Simulation summary

SiH3(NMe2) adsorbed on bare monoclinic WO3(001), molecular adsorption, coverage 0.92 nm⁻² by r²SCAN+rVV10 (remark: at best metastable, as a reacted form is lower in r2SCAN+rVV10) => shortest bond from adsorbate N to surface W 2.55 Å, largest change in Si-N bond length on adsorption 0.067 Å, largest change in C-N bond length on adsorption 0.041 Å, largest change in Si-H bond length on adsorption -0.010 Å